Calculated properties

* freestanding (101)-oriented tetragonal Hf0.5Zr0.5O2 (P42/nmc) thin film with a thickness of 6 cation layers, indexed on a 3.6 × 3.6 × 5.2 Å cell, Hf and Zr in alternate planes, 1×2 cell, bare, doped with 2 Y for Hf and 1 O vacancy per 90 Å² cell, dopants in the outermost cation layer at the face with the lower vacuum level before doping: r2SCAN on r2SCAN+rVV10 geometries (remark: not checked against measurements; the doped film is only metastable) solution energy (taking up bixbyite Y2O3 and giving off monoclinic HfO2) -1.021 eV per Y, change on doping in the vacuum-level step (face with the higher vacuum level before doping minus face with the lower vacuum level before doping) 0.38 eV
* free-standing ZrO2 slab (parent phase: polar orthorhombic Pca21, orientation: (001), cation layers: 6), polar direction c, 1×2 lateral cell, positive face capped with 2 OH⁻ and negative face with 2 H⁺, 2 Y atoms on the Zr sublattice and 1 vacant O site per 53 Å² cell, dopants confined to the outermost cation layer of the negative-polarity face: r2SCAN+rVV10 (remark: not checked against measurements; includes a lasting rearrangement of the host) solution energy (taking up bixbyite Y2O3 and giving off monoclinic ZrO2) -0.312 eV per Y